First-principles data

hexagonal Ni6GaP2 (space group P-62m) by r²SCAN -> calculated density 7.97 g/cm³, cohesive energy 4.59 eV/atom, density of states at the Fermi level 0.226 per eV per atom